Computed values

At the r2SCAN+rVV10 level, Sn3I8Cl12 (space group C2) shows a magnetization M of 0.0 μB/atom.